Computed values

ordered Ga₀.₈₇₅Al₀.₁₂₅As in Cm, monoclinic (ε_biax = -2% in the (100) plane) was studied in HSE06@PBE, where its calculated minimum direct band gap equals 1.113 eV.